Calculated properties

With transition-state theory on HSE06-D3(BJ)//r²SCAN+rVV10 with a ωB97M-V cluster correction, we obtain for the reaction GeH3Cl(g) → GeH3* + Cl* (dissociative adsorption) at the two atoms of one dimer (bare Si and bare Si) on otherwise Cl-terminated Si(001)-(2×1) (in-plane supercell area of 2.36 nm²) (remark: r2SCAN+rVV10 missed its lab check on barriers) a log10 k for the surface reaction of the adsorbed reactant (k in s⁻¹, 400 °C) of 10.7, a log10 k for the surface reaction of the adsorbed reactant (k in s⁻¹, 600 °C) of 11.1, a log10 k for the surface reaction of the adsorbed reactant (k in s⁻¹, 800 °C) of 11.4 and a log10 k for the surface reaction of the adsorbed reactant (k in s⁻¹, 1000 °C) of 11.6.